Computed values

## InAlNSb [P3m1]
PET-OMAD-S (machine-learned potential) results
Voigt–Reuss–Hill shear modulus: 15.92 GPa
Hill Young's modulus E_H: 44.29 GPa
C11: 87.45 GPa
C12: 65.25 GPa
C13: 41.49 GPa
C33: 141.0 GPa

## CaV3O8 [C2/m]
PET-OMat-S (machine-learned potential) results
Voigt–Reuss–Hill shear modulus: 35.30 GPa
Hill Young's modulus E_H: 88.60 GPa
isotropic Poisson ratio (VRH): 0.255
polycrystalline longitudinal sound velocity: 5.836 km s⁻¹
aggregate shear-wave velocity V_S: 3.346 km s⁻¹
θ_D from elastic constants: 458.2 K